Simulation summary

[rSCAN] Ga₄PAs₂Sb (Cm) (remark: doubtful: it includes the strain energy of another functional's geometry): formation enthalpy = -0.4 eV per atom
[GGA-PBE] PtCoNi₂Ge₂Si₂ (Pm) (remark: doubtful: it includes the strain energy of another functional's geometry): formation enthalpy = -0.4 eV per atom
[GGA-PBEsol] Sn₄GeSi₇ (Cm): formation enthalpy = 0.2 eV per atom
[GGA-PBE] Dy₁₁Co₄SnGe₅ (Cm): formation enthalpy = -0.6 eV per atom
[GGA-PBEsol] Ba₂SrSO₆ (Fm3̄m): formation enthalpy = -2.3 eV per atom
[GGA-PBE] In₄AlP₄As (Imm2): formation enthalpy = -0.3 eV per atom
[PET-OMAD-S (machine-learned potential)] Hf2TaC3 (P-3m1): formation enthalpy = -1.0 eV per atom
[PET-OMat-S (machine-learned potential)] VNbC (P2/m): formation enthalpy = -0.5 eV per atom
[MACE-MPA-0+D3(BJ) (machine-learned potential)] ScGaN₂ (R3̄m): formation enthalpy = -1.1 eV per atom
[GGA-PBEsol] SnGe₃Se₂Te₂ (C2/m): formation enthalpy = -0.2 eV per atom
[GGA-PBE] Pb₂HfTiO₆ (P4mm): formation enthalpy = -2.4 eV per atom
[GGA-PBE] CoPd₅Tl₂B₂ (P4/mbm): formation enthalpy = 0.1 eV per atom